* electron-impact dissociative attachment of AlCl(SH) gas forming Al(SH) and Cl⁻: r2SCAN-D4//ωB97X-D3(BJ) (remark: not checked against measurements) thermochemical threshold energy at 0 K 0.07 eV
* gas-phase dissociative electron attachment e⁻ + ZnMe(O2CH) → ZnMe⁻ + O2CH: PBE0-D3(BJ)//ωB97X-D3(BJ) (remark: not checked against measurements) thermochemical threshold energy at 0 K 3.67 eV
* the gas-phase dissociative electron attachment e⁻ + ZnEt(NEtMe) → ZnEt + NEtMe⁻: B2GP-PLYP-D3(BJ)//ωB97X-D3(BJ) (remark: not checked against measurements) thermochemical threshold energy at 0 K 2.39 eV
* the gas-phase dissociative ionization e⁻ + InCpMe2 → InCpMe⁺ + CH3 + 2 e⁻: PBE0-D3(BJ)//ωB97X-D3(BJ) (remark: not checked against measurements) thermochemical threshold energy at 0 K 8.27 eV
* gas-phase dissociative ionization e⁻ + BMe2(NEtMe) → BMe2⁺ + NEtMe + 2 e⁻: ωB97M-V//ωB97X-D3(BJ) (remark: not checked against measurements) thermochemical threshold energy at 0 K 11.16 eV
* the gas-phase ion-pair formation e⁻ + ZrCl4(PMe3) → ZrCl4⁻ + PMe3⁺ + e⁻: r2SCAN-D4//ωB97X-D3(BJ) (remark: not checked against measurements) thermochemical threshold energy at 0 K 7.00 eV
* gas-phase dissociative electron attachment e⁻ + InMe2(SMe) → InMe2⁻ + SMe: r2SCAN-D4//ωB97X-D3(BJ) (remark: not checked against measurements) thermochemical threshold energy at 0 K 1.83 eV
* the gas-phase dissociative electron attachment e⁻ + TiH2Cl → TiHCl⁻ + H: B2GP-PLYP-D3(BJ)//ωB97X-D3(BJ) (remark: not checked against measurements; a ground state's spin is unsure) thermochemical threshold energy at 0 K 1.61 eV